Calculated properties

1. SnPb5SeTeS4 (space group Pm): AM05 (remark: doubtful: it includes the strain energy of another functional's geometry) energy of mixing from SnPb5SeTe5 and SnPb5SeS5 in the Pm structure 24.40 meV/atom